Simulation summary

pristine (100) surface of TiN, reaction [C6H6N]* + TiBr4 → Br* + [C6H6N]TiBr3 at a full inhibitor layer of aniline (bound by aniline → C6H6N* + ½ H2; 4.5 per nm²), cell footprint 1.78 nm², gas pressure set to 10 Pa by transition-state theory on optB88-vdW//r2SCAN+rVV10 (remark: not checked against measurements; other bonds change too; with estimated vibrations) => log10 of the reverse rate constant in s⁻¹ at 400 °C 2.8, log10 of the rate coefficient for desorption of the gaseous product in s⁻¹ at 400 °C 12.2
bare (110) face of tungsten, reaction Mo(C6H6)2 → C12H11Mo* + H* (by C-H scission) at a full inhibitor layer of aniline (bound by aniline → C6H6N* + ½ H2; 2.7 per nm²), less one molecule per cell,, cell footprint 1.48 nm², gas pressure set to 10 Pa by transition-state theory on r2SCAN+rVV10 (remark: not checked against measurements; a spectator ligand has slipped on or left its metal; an unconfirmed saddle; other bonds change too; with estimated vibrations) => log10 of the reverse rate constant in s⁻¹ at 250 °C 3.6
pristine (110) surface of NiAl, reaction Hf(NMe2)4 → Hf(NMe2)3* + NMe2* (Hf(NMe2)4 = tetrakis(dimethylamido)hafnium) at a full inhibitor layer of butanethiol (bound by BuSH → C4H9S* + ½ H2; 6.5 per nm²), less one molecule per cell,, cell footprint 0.92 nm², gas pressure set to 10 Pa by transition-state theory on rev-vdW-DF2//r2SCAN+rVV10 (remark: not checked against measurements; a lower path may exist; a product has no bond to the surface, and might desorb; a surface atom is drawn up, over an unknown barrier; an inhibitor lifts off the surface, over an unknown barrier; an unconfirmed saddle; includes a rearrangement of the surface; the inhibitors move aside, over an unknown barrier; the reference layer relaxed to a lower form; with estimated vibrations) => log10 of the reverse rate constant in s⁻¹ at 250 °C 8.6
amorphous HfO2 with 6.7 OH per 100 Å² of surface, reaction O-H* + HfCp(NMe2)3 → O-Hf(C5H5)(NMe2)2* + HNMe2 (HfCp(NMe2)3 = (cyclopentadienyl)tris(dimethylamido)hafnium) at a full inhibitor layer of acetic acid (bound by AcOH + OH* → C2H3O2* + H2O; 6.7 per nm²), less one molecule per cell,, cell footprint 1.19 nm², gas pressure set to 10 Pa by transition-state theory on ωB97M-V//r2SCAN+rVV10 (remark: not checked against measurements; a surface atom is drawn up, over an unknown barrier; from a constrained structure, not a true saddle; one patch of a glass that a learned potential made; other bonds change too; the inhibitors move aside, over an unknown barrier; the top may be a constrained point on the way into the layer; with estimated vibrations) => log10 of the reverse rate constant in s⁻¹ at 250 °C -5.8
bare (111) face of copper, reaction Ru(tmm)(CO)3 → Ru(tmm)(CO)2* + CO* (Ru(tmm)(CO)3 = tricarbonyl(trimethylenemethane)ruthenium) at a full inhibitor layer of acetylacetone (enol) (bound by Hacac → C5H7O2* + ½ H2; 2.7 per nm²), less one molecule per cell,, cell footprint 1.48 nm², gas pressure set to 10 Pa by transition-state theory on optB88-vdW//r2SCAN+rVV10 (remark: not checked against measurements; an unconfirmed saddle; the inhibitors move aside, over an unknown barrier; with estimated vibrations) => log10 of the reverse rate constant in s⁻¹ at 250 °C 2.5, log10 of the forward rate per site in s⁻¹ at 250 °C, ignoring the reverse reaction -0.8
bare Co(0001), reaction CoCp(CO)2 → Co(C5H5)(CO)* + CO* (CoCp(CO)2 = dicarbonyl(cyclopentadienyl)cobalt) at a full inhibitor layer of acetylacetone (enol) (bound by Hacac → C5H7O2* + ½ H2; 2.7 per nm²), less one molecule per cell,, 1.47 nm² cell, gas at 10 Pa by transition-state theory on optB88-vdW//r2SCAN+rVV10 (remark: not checked against measurements; a structure isn't fully relaxed; from a constrained structure, not a true saddle; with estimated vibrations) => log10 of the reverse rate constant in s⁻¹ at 250 °C 11.3
bare Ru(0001), reaction C8H20NSi* → CH2* + C7H18NSi* at a full inhibitor layer of butyl(dimethylamino)dimethylsilane (bound by SiMe2(nBu)(NMe2) → SiC8H20N* + ½ H2; 1.9 per nm²), 1.57 nm² cell by transition-state theory on r2SCAN+rVV10 (remark: this method missed its lab check on layers' densities and losses; the products may lie far above their lowest places; with estimated vibrations) => log10 of the reverse rate constant in s⁻¹ at 250 °C 6.2
distorted bare cubic TaN(100) surface, reaction Ta(NMe2)5 → Ta(NMe2)4* + NMe2* (Ta(NMe2)5 = pentakis(dimethylamido)tantalum), cell footprint 1.54 nm², gas pressure set to 10 Pa by transition-state theory on r2SCAN+rVV10 (remark: this method missed its lab check on sticking probabilities; a higher saddle may lie on the way; a structure isn't fully relaxed; the ideal slab's distortion is peculiar to this cell; the saddle covers only part of the step; the saddle may be that of another motion) => log10 of the reverse rate constant in s⁻¹ at 250 °C -12.9, log10 of the probability of reaction per gas-surface collision at 250 °C 0.0